First-principles data

formula; case; functional; remark; result
one C atom on suspended monolayer graphene with a mono-H-terminated V6 vacancy (6 terminated rim atoms); -; r2SCAN+rVV10; "r2SCAN+rVV10 missed the one such barrier measured; changing places with one of the sheet's atoms may be far easier"; "transition-state energy for permeation relative to the free atom -1.80 eV; energy relative to an adatom on the pristine sheet, at the transition state for passing through -0.79 eV"
a single W adatom on Cu(111) with Al in a quarter of its top layer; -; r2SCAN+rVV10; "functionals disagree on its spin; the added element's arrangement is assumed"; "shortest distance to an Cu atom at the transition state of the lowest-barrier hop 2.39 Å; height above the topmost atom of the clean surface at the saddle point of the lowest-barrier hop 1.83 Å; QTAIM (Bader) charge at the saddle point of the lowest-barrier hop -0.17 e; abs(μ_spin) on the adatom (Hirshfeld, easiest-hop saddle) 3.47 Bohr magnetons"
β-Si3N4(0001) with 6.0 NH2 and 6.0 NH per nm²; "band of the symmetric Si-O stretch of O bonded to C and Si (mixed with the Si-C stretch of CH2 bonded to C and Si; skeletal bend at Si bonded to C, N and two O; the higher in wavenumber of 2 such; one mode per cell) at the reacting site after the step N-H* + Si(nPr)(OMe)3 → N-Si(nPr)(OMe)2* + MeOH, 1.5 nm² cell"; DFT-PBEsol; "not checked against measurements; the product may have lower forms"; infrared intensity I⊥ (per cell, field perpendicular to the surface plane) 0.9 km/mol
N2H4 adsorbed on Mo(321) precovered with 9.0 CO per nm²; 1.11 nm² cell; r2SCAN+rVV10//rev-vdW-DF2; "the same calculation in rev-vdW-DF2 missed its lab check on clean surfaces; the layer rearranges into a lower form than its reference; the layer has a lower arrangement that the search missed; the search may have missed a lower arrangement of the layer"; adsorption energy ΔE_ads (exothermic negative) -2.50 eV